Simulation summary

compound, space group, case, functional, remark, result
Ba2SrCl6, "Immm, no. 71", -, HSE06, -, volume per atom 31.6 Å³/atom
η-manganese(II) nitride(101) surface, -, 5.4 Å film, r2SCAN, "not the ground state; doubtful: the run may have ended in a false, metastable or unconverged electronic or spin state", density of states within about 0.2 eV of the Fermi energy 0.489 states/eV per atom; spin polarization P close to the Fermi level 9.95 %; maximum spin magnetic moment on a single atom 3.544 μB
double perovskite Ba2NiOsO6, -, "S incorporated on the O sublattice (SO), 1 in 24", TM, -, density of states within about 0.4 eV of the Fermi energy 0.373 states/eV per atom; spin polarization P close to the Fermi level 66.78 %; total spin magnetic moment of the cell 15.99 μB; maximum spin magnetic moment on a single atom 1.690 μB
MnRhCoGe, F-43m, "Ga substituting for Co, 25% Ga", PBEsol, -, density of states within about 0.4 eV of the Fermi energy 0.493 states/eV per atom; spin polarization P close to the Fermi level -3.80 %; total spin magnetic moment of the cell 19.33 μB; maximum spin magnetic moment on a single atom 3.391 μB
HfCoAl2, -, "(001)-oriented slab, about 13 Å thick (on the ordered crystal's own axes)", r2SCAN, -, density of states within about 0.2 eV of the Fermi energy 0.369 states/eV per atom
Ca2MnBr6, -, "neutral missing Br atom (VBr) (next to 3 Ca) in a sheet, 27-atom cell", r2SCAN+rVV10, doubtful, conduction band minimum below the vacuum level 3.12 eV
MnFeNi2, R3m, "(11-20) surface, 3.7 Å film", PBEsol, -, average nearest-neighbor distance 2.363 Å; slab thickness between the outermost nuclei 2.955 Å; smallest interatomic separation 2.277 Å
AuCu, "P-3m1, no. 164", "Co incorporated on the Cu sublattice (CoCu), 1 in 18", r2SCAN, -, a 2.785 Å; lattice parameter c 8.892 Å; mean dopant-site bond length (CN = 12) 2.687 Å; volumetric strain based on volume per atom 0.122 %
AgCuHgSiS4(100) surface, "I-4, no. 82", 13.8 Å film, r2SCAN, -, work function φ 5.74 eV
Zr3Ga7(110) surface, "C2/m, no. 12", 7.7 Å film, PET-OMat-S (machine-learned potential), -, E_surf 1.27 J/m2
ordered K0.5Na0.5SnCl3, "R3, no. 146", "neutral K-on-Sn antisite (KSn) (6-fold site), 30-atom cell", LDA, "doubtful: the moment doesn't fit the electron count, so bands are partly filled on this k-mesh", total spin magnetic moment of the cell 0.556 μB; maximum spin magnetic moment on a single atom 0.174 μB
Cs3GaF6, R-3, -, HSE06, -, calculated width of the largest electronic gap close to EF 8.082 eV; calculated occupied-unoccupied gap 8.082 eV
La2GeI2, P-3m1, "sheet, 3 layers", r2SCAN+rVV10, -, calculated energy band gap 0.57 eV
ScZn2Ge, "P4/mmm, no. 123", "In incorporated on the Ge sublattice (InGe), 1 in 8", SOGGA, -, density of states within about 0.4 eV of the Fermi energy 0.313 states/eV per atom
YMn2B2(100) surface, "I4/mmm, no. 139", 6.9 Å film, rVV10, -, calculated energy band gap 0.00 eV
NbIr, "Pmma, no. 51", "Au incorporated on the Nb sublattice (AuNb) (site 2 of 2), 1 in 12", AM05, -, density of states within about 0.4 eV of the Fermi energy 0.774 states/eV per atom
VPt2SSe5, -, "neutral missing Se atom (Va_Se) (site 5 of 5) in a sheet, 27-atom cell", PBEsol, doubtful, work function φ 5.04 eV
In2BNP2, P3m1, -, LDA, -, density of states within about 0.4 eV of the Fermi energy 0.106 states/eV per atom
ordered Ta0.5Nb0.5As0.5P0.5, "Pc, no. 7", -, HSE06, -, calculated occupied-unoccupied gap 0.000 eV
SrRuGe3(11-20) surface, "P63/mmc, no. 194", 12.3 Å film, r2SCAN+SOC, -, work function φ 4.11 eV
Al2GeO5, Cmcm, -, PBEsol+D3, doubtful: it includes the strain energy of another functional's geometry, heat of formation -2.58 eV per atom
MgCd2Zn4Te7, "R3m, no. 160", -, HSE06, -, a 4.455 Å; lattice parameter c 76.86 Å
Ir3Rh15Al16Ga2, "C2/m, no. 12", close pair, r2SCAN+SOC, -, density of states within about 0.4 eV of the Fermi energy 0.331 states/eV per atom
CrB4, Pnnm, -, PBEsol+DMFT, -, largest long-lived d-shell local moment in the paramagnetic state 0.000 μB; largest instantaneous d-shell moment m_inst 1.769 μB; mass enhancement m*/m 1.113